{"formula": "bare Mo(110)", "case": "surface Mo atom (bonded to 10 Mo, and to O and Mo of the adsorbate; level with the adsorbate-free surface's top heavy atom; one of 3 alike) beside the adsorbed product of the step MoO2Cl* → MoO2* + Cl* (earlier: MoO2Cl2 dissociates at its bond to Cl), coverage 0.89 per nm²", "xc": "RPBE ΔSCF on r²SCAN+rVV10 geometries", "remark": "its lab check passed, but had no case like this; the product may have lower forms", "Mo 3d5/2 binding energy (referenced to the Fermi level, calibrated to one measured line) [eV]": 227.84, "XPS chemical shift of Mo 3d5/2 from the substrate component [eV]": -0.06}